formula	symmetry	functional	result
ScCo3Al2	P-3m1	r2SCAN + SOC	magnetocrystalline anisotropy constant 0.087 MJ/m³; magnetocrystalline anisotropy energy 0.014 meV per magnetic atom
MnRhGa	P63/mmc	r2SCAN + SOC	magnetocrystalline anisotropy constant 1.00 MJ/m³; magnetocrystalline anisotropy energy 0.27 meV per magnetic atom; μ₀H_a 2.4 T; hardness parameter κ 1.06; theoretical maximum energy product 223 kJ/m³
Co1 Ir1 Rh2	I-4m2, no. 119	r2SCAN + SOC	magnetocrystalline anisotropy constant 0.39 MJ/m³; magnetocrystalline anisotropy energy 0.13 meV per magnetic atom
Al1 Cr1 Ge1	F222, no. 22	r2SCAN + SOC	magnetocrystalline anisotropy constant 0.014 MJ/m³; magnetocrystalline anisotropy energy 0.0038 meV per magnetic atom
Fe8 Mn1 Zr3	R3m, no. 160	r2SCAN + SOC	magnetocrystalline anisotropy constant -0.11 MJ/m³
Al4 Co5 Fe1	P4/mmm, no. 123	r2SCAN + SOC	magnetocrystalline anisotropy constant -0.16 MJ/m³; magnetocrystalline anisotropy energy -0.038 meV per magnetic atom
Rh1 V1	Cmmm, no. 65	r2SCAN + SOC	magnetocrystalline anisotropy constant 0.056 MJ/m³; magnetocrystalline anisotropy energy 0.0095 meV per magnetic atom
Cl6 Fr2 Os1	Fm-3m, no. 225	r2SCAN + SOC	magnetocrystalline anisotropy constant -1.94 MJ/m³; magnetocrystalline anisotropy energy -3.3 meV per magnetic atom
Cr1 Rh6 V1	P-6m2, no. 187	r2SCAN + SOC	magnetocrystalline anisotropy constant 0.28 MJ/m³; magnetocrystalline anisotropy energy 0.19 meV per magnetic atom
Ti5CrRh4	P4/mmm	r2SCAN + SOC	magnetocrystalline anisotropy constant -0.035 MJ/m³; magnetocrystalline anisotropy energy -0.031 meV per magnetic atom
MnRh2Ga3	P4/mmm	r2SCAN + SOC	magnetocrystalline anisotropy constant 1.18 MJ/m³; magnetocrystalline anisotropy energy 0.60 meV per magnetic atom
Ir2 La2 Mn1	Immm, no. 71	r2SCAN + SOC	magnetocrystalline anisotropy constant 0.55 MJ/m³; magnetocrystalline anisotropy energy 0.38 meV per magnetic atom
Co4PtIn5	P4/mmm	r2SCAN + SOC	magnetocrystalline anisotropy constant -0.25 MJ/m³; magnetocrystalline anisotropy energy -0.062 meV per magnetic atom
Ni2Pd3Pt	C2/m	r2SCAN + SOC	magnetocrystalline anisotropy constant 1.25 MJ/m³; magnetocrystalline anisotropy energy 0.32 meV per magnetic atom; μ₀H_a 7.3 T; hardness parameter κ 2.92; theoretical maximum energy product 37 kJ/m³
Br2 Cl4 Cs2 Ru1	I4/mmm, no. 139	r2SCAN + SOC	magnetocrystalline anisotropy constant 0.77 MJ/m³; magnetocrystalline anisotropy energy 1.3 meV per magnetic atom
Al5 Mn3	I4/mmm, no. 139	r2SCAN + SOC	magnetocrystalline anisotropy constant 0.14 MJ/m³; magnetocrystalline anisotropy energy 0.033 meV per magnetic atom; μ₀H_a 1.2 T; hardness parameter κ 1.45; theoretical maximum energy product 16 kJ/m³
Fe2 Pd1 Rh5	I4/mmm, no. 139	r2SCAN + SOC	magnetocrystalline anisotropy constant 0.097 MJ/m³; magnetocrystalline anisotropy energy 0.033 meV per magnetic atom; μ₀H_a 0.26 T; hardness parameter κ 0.38; theoretical maximum energy product 140 kJ/m³
Eu1 F6 Th1	Cmme, no. 67	r2SCAN + SOC	magnetocrystalline anisotropy constant 0.20 MJ/m³; magnetocrystalline anisotropy energy 0.16 meV per magnetic atom
Fe2 Pd2 Pt1	Immm, no. 71	r2SCAN + SOC	magnetocrystalline anisotropy constant 1.23 MJ/m³; magnetocrystalline anisotropy energy 0.27 meV per magnetic atom; μ₀H_a 2.5 T; hardness parameter κ 1.00; theoretical maximum energy product 306 kJ/m³
FeCo14Ir	Amm2	r2SCAN + SOC	magnetocrystalline anisotropy constant 0.97 MJ/m³; magnetocrystalline anisotropy energy 0.072 meV per magnetic atom; μ₀H_a 1.3 T; hardness parameter κ 0.58; theoretical maximum energy product 713 kJ/m³
Br2 Cl1 V1	Cmcm, no. 63	r2SCAN + SOC	magnetocrystalline anisotropy constant 0.40 MJ/m³; magnetocrystalline anisotropy energy 0.27 meV per magnetic atom
Ni1 Rh5 V2	I4/mmm, no. 139	r2SCAN + SOC	magnetocrystalline anisotropy constant 0.15 MJ/m³; magnetocrystalline anisotropy energy 0.095 meV per magnetic atom
quaternary Heusler VFeCoAl	F-43m	r2SCAN + SOC	magnetocrystalline anisotropy constant -0.54 MJ/m³; magnetocrystalline anisotropy energy -0.080 meV per magnetic atom
Co1 Ge1 Mn1 V1	F-43m, no. 216	r2SCAN + SOC	magnetocrystalline anisotropy constant -0.25 MJ/m³; magnetocrystalline anisotropy energy -0.037 meV per magnetic atom